DFT results

rev-vdW-DF2 predicts that the dissociation of adsorbed CH$_{3}$N(CH)CCH$_{2}$ into adsorbed CH$_{3}$N(CH)CCH and H on the Al/Co-terminated CoAl(110) surface has a C-H distance in the transition state (breaking bond) of 1.60 Å, a magnitude of the transition state's imaginary frequency (rigid slab) of 726 cm-1, a net Bader charge on the adsorbate in the transition state of -1.41 e and a zero-point correction to the forward barrier of -0.13 eV.
r²SCAN with HSE06 band edges predicts that P at the Nb position in trigonal LiNbO$_{3}$ (remark: a further charge may be stable) has a highest stable charge of 4 e and a lowest stable charge of 0.00 e.